## BaPtWO₆ (P312, no. 149)
GW (G0W0@HSE06) results
calculated direct gap Eg,dir: 3.917 eV